Calculated properties

When Y₆PtSe₅ (yttrium platinum selenide) (space group C2/m) is calculated with r²SCAN, the C44 is 55.8 GPa, the C55 is 56.0 GPa, the C66 is 44.7 GPa, the C15 is -16.3 GPa, the C25 is 15.8 GPa and the C35 is -1.0 GPa.
We ran r2SCAN+rVV10 on C9H12Cu2N8O3 (space group P-1) and found that its C11 is 34.1 GPa, its C12 is 14.7 GPa, its C13 is 12.3 GPa, its C22 is 26.0 GPa, its C23 is 17.7 GPa and its C33 is 31.0 GPa.
When C₄H₆O₄ (space group P2₁/c) is calculated with r2SCAN+rVV10, the C11 is 72.7 GPa, the C12 is 14.6 GPa, the C13 is 44.5 GPa, the C22 is 25.0 GPa, the C23 is 8.1 GPa and the C33 is 51.4 GPa.
We ran r²SCAN on Sr₂PbGe₂ (strontium lead germanide) (space group Cmmm) and found that its C44 is 17.6 GPa, its C55 is 33.7 GPa and its C66 is 15.9 GPa.
When Ba2MgIn2 (space group C2/m) is calculated with r²SCAN, the C11 is 41.9 GPa, the C12 is 18.5 GPa, the C13 is 15.3 GPa, the C22 is 49.7 GPa, the C23 is 11.1 GPa and the C33 is 50.4 GPa.
When PrCu3Fe4O12 (space group Im-3) is calculated with r2SCAN+U, the C11 is 348 GPa, the C12 is 138 GPa and the C44 is 104 GPa.
When intermetallic ZrNi₄In (space group F-43m) is calculated with r²SCAN, the C11 is 254 GPa, the C12 is 143 GPa and the C44 is 89.9 GPa.
When Ba₂Hf₃Se₈ (barium hafnium selenide) (space group C2/m) is calculated with r2SCAN+rVV10, the C11 is 71.7 GPa, the C12 is 22.9 GPa, the C13 is 38.7 GPa, the C22 is 69.0 GPa, the C23 is 37.9 GPa and the C33 is 81.5 GPa.